Formula & Space group & System & Method & Ionization energy [eV] \\
\hline
MgSiN2 & - & (110) film, about 10 Å thick (on the ordered crystal's own axes) & LDA & 5.45 \\
1T-HfSe₂ & - & two-dimensional (2D) nanosheet, N = 2 layers & HSE06@PBE & 5.87 \\
GaIn₂P₃ (1 0 0) & Imm2 & 6.0 Å thick film & PW91 & 5.21 \\
MoSSe & Cm & two-dimensional (2D) nanosheet, N = 2 layers & r2SCAN+rVV10 & 5.52 \\